DFT results

[RPBE] B at the (11-23)[1-100] symmetric tilt grain boundary in hcp Ru, one solute atom per 0.83 nm² (remark: the same calculation in r2SCAN missed its lab check): lowest segregation energy, referenced to an interstitial site in bulk Ru (negative values favour segregation) = -1.94 eV